Simulation summary

formula  space group  theory  states at the Fermi level per eV per atom of its element (Au 5d)
Cs₂NaAu₂  C2/c  DFT-r2SCAN  0.016